DFT results

Q: What does DFT-r2SCAN give for an YTaN2(110) slab [No. 62]?
A: The work function φ is 3.13 eV.

Q: What does DFT-r2SCAN give for a Sc2Fe3Si(10-11) slab [No. 194]?
A: The work function φ is 3.30 eV.